{"compound": "Cu2ZnGeTeS3", "space_group": "Cm, no. 8", "system": "(20-1)-oriented surface, top layer Zn, then 2 S, from the bulk band edges", "method": "DFT-r2SCAN", "ionization potential [eV]": 5.48}
{"compound": "calcium hafnium zirconium nitride Ca3HfZr2N6", "space_group": "C2/m, no. 12", "system": "(100)-oriented surface, top layer N, then CaZr, N, N and CaHf, from the bulk band edges", "method": "DFT-r2SCAN", "ionization potential [eV]": 3.46}
{"compound": "Cs2WS4", "space_group": "Pnma", "system": "(101) surface, ending in 2 S over Cs, from the bulk band edges", "method": "DFT-HSE06", "ionization potential [eV]": 6.01}
{"compound": "hafnium platinum indium antimonide Hf2Pt2InSb", "space_group": "I-42d, no. 122", "system": "(101)-oriented surface, top layer Pt, then HfSb, from the bulk band edges", "method": "DFT-r2SCAN", "ionization potential [eV]": 4.50}
{"compound": "SrZn2F6", "space_group": "P-31m", "system": "(10-10) surface, ending in 2 F over Zn, from the bulk band edges", "method": "DFT-HSE06", "ionization potential [eV]": 9.36}
{"compound": "bismuth palladium oxide Bi2PdO4", "space_group": "P4/ncc, no. 130", "system": "(001)-oriented surface, top layer PdO4, then 4 Bi, from the bulk band edges", "method": "DFT-r2SCAN", "ionization potential [eV]": 4.16}
{"compound": "Ba2CrO5", "space_group": "C2/m", "system": "(20-1) surface, ending in 2 O over Cr, from the bulk band edges", "method": "DFT-r2SCAN", "ionization potential [eV]": 4.83}
{"compound": "sodium lithium beryllium fluoride Na2LiBe2F7", "space_group": "P-42_1m, no. 113", "system": "(110)-oriented surface, top layer BeF, then 2 F, from the bulk band edges", "method": "DFT-r2SCAN", "ionization potential [eV]": 8.64}
{"compound": "K3NpO4(OH)2·2H2O", "space_group": "P2_1/c, no. 14", "system": "(010)-oriented surface, top layer H, then KO, from the bulk band edges", "method": "DFT-r2SCAN", "ionization potential [eV]": 5.11}
{"compound": "Zn4Se3S", "space_group": "P-43m", "system": "(100) surface, ending in half a plane of Zn over 2 Se, from the bulk band edges", "method": "DFT-HSE06", "ionization potential [eV]": 5.98}
{"compound": "Cu3PO4", "space_group": "P-3m1, no. 164", "system": "(0001)-oriented surface, top layer 3 O, then 3 Cu, from the bulk band edges", "method": "DFT-r2SCAN", "ionization potential [eV]": 4.91}
{"compound": "SrMgB2O5", "space_group": "P2_1/c, no. 14", "system": "(10-1)-oriented surface, top layer a half-occupied layer of Sr, then Mg, O, O, O, B4O4, O, O, O, Mg and 2 Sr, from the bulk band edges", "method": "DFT-r2SCAN", "ionization potential [eV]": 5.00}
{"compound": "La5Si3N9", "space_group": "Cmce", "system": "(110) surface, ending in half a plane of La4N4 over La, from the bulk band edges", "method": "DFT-HSE06", "ionization potential [eV]": 3.28}
{"compound": "ordered Hg0.25Zn0.75Se", "space_group": "Pmn2_1, no. 31", "system": "(010)-oriented surface, top layer HgZnSe, then Se, from the bulk band edges", "method": "r2SCAN+rVV10", "ionization potential [eV]": 5.80}
{"compound": "monoclinic WO2", "system": "(010)-oriented surface, top layer O, then O and W, from the bulk band edges", "method": "r2SCAN+U", "ionization potential [eV]": 5.55}
{"compound": "zircon-type YAsO4", "system": "(110)-oriented surface, top layer 2 O, then YAs, from the bulk band edges", "method": "DFT-HSE06", "ionization potential [eV]": 9.24}
{"compound": "Na6(PO4)2·H2O", "space_group": "C2/c, no. 15", "system": "(101)-oriented surface, top layer NaO, then Na, from the bulk band edges", "method": "DFT-HSE06", "ionization potential [eV]": 6.69}
{"compound": "CuGaTeS", "space_group": "I2_12_12_1, no. 24", "system": "(101)-oriented surface, top layer Cu, then S, from the bulk band edges", "method": "DFT-r2SCAN", "ionization potential [eV]": 4.97}
{"compound": "škáchaite (CaCo(CO3)2)", "system": "(10-14)-oriented surface, top layer O, then O and C, from the bulk band edges", "method": "r2SCAN+U", "ionization potential [eV]": 6.29}
{"compound": "magnesium molybdenum oxide MgMo2O5", "space_group": "Cmcm, no. 63", "system": "(110)-oriented surface, top layer 2 O, then O, from the bulk band edges", "method": "r2SCAN+U", "ionization potential [eV]": 4.91}
{"compound": "Ba4GeSiS8", "space_group": "Pmc2_1, no. 26", "system": "(100)-oriented surface, top layer S, then Ba2SiS2, from the bulk band edges", "method": "r2SCAN+rVV10", "ionization potential [eV]": 5.93}
{"compound": "gallium chromium tin oxide GaCrSnO6", "space_group": "P4_2nm, no. 102", "system": "(110)-oriented surface, top layer O, then 2 O, from the bulk band edges", "method": "DFT-HSE06", "ionization potential [eV]": 6.84}
{"compound": "α-BeBr2", "system": "(010)-oriented surface, top layer Br, then Be, from the bulk band edges", "method": "r2SCAN+rVV10", "ionization potential [eV]": 7.32}
{"compound": "Ag2CuPSe4", "space_group": "I-4, no. 82", "system": "(110)-oriented surface, top layer Se, then AgP, from the bulk band edges", "method": "DFT-HSE06", "ionization potential [eV]": 6.14}
{"compound": "ordered Ge0.3125Si0.6875", "space_group": "P1, no. 1", "system": "(010)-oriented surface, top layer Ge, then Ge, Si and Si, from the bulk band edges", "method": "DFT-r2SCAN", "ionization potential [eV]": 4.74}
{"compound": "Na3In(PO4)2", "space_group": "C2/m, no. 12", "system": "(100)-oriented surface, top layer a half-occupied layer of O, then Na, from the bulk band edges", "method": "DFT-r2SCAN", "ionization potential [eV]": 7.28}
{"compound": "barium copper oxide Ba3Cu2O5", "space_group": "Immm, no. 71", "system": "(114)-oriented surface, top layer Cu, then BaO, from the bulk band edges", "method": "DFT-r2SCAN", "ionization potential [eV]": 3.86}
{"compound": "copper indium gallium selenide Cu2InGaSe4", "space_group": "I-4, no. 82", "system": "(110)-oriented surface, top layer CuInSe2, then Se, from the bulk band edges", "method": "DFT-r2SCAN", "ionization potential [eV]": 5.05}
{"compound": "copper indium aluminum telluride Cu2InAlTe4", "space_group": "I-4, no. 82", "system": "(101)-oriented surface, top layer Te, then In, from the bulk band edges", "method": "DFT-HSE06", "ionization potential [eV]": 5.27}
{"compound": "beta-MgMoO4", "system": "(010)-oriented surface, top layer 2 O (out of 6 O), then Mg, a half-occupied layer of Mo, 4 O (out of 6 O) and Mg2Mo2O4, from the bulk band edges", "method": "DFT-r2SCAN", "ionization potential [eV]": 7.34}
{"compound": "Ba7Pd(BO3)6", "space_group": "R-3, no. 148", "system": "(10-11)-oriented surface, top layer Ba, then 2 O, from the bulk band edges", "method": "DFT-r2SCAN", "ionization potential [eV]": 4.17}
{"compound": "FeRuO4", "space_group": "P21/c", "system": "(11-1) surface, ending in 0.75 O (out of O) over FeRuO2, from the bulk band edges", "method": "DFT-HSE06", "ionization potential [eV]": 7.45}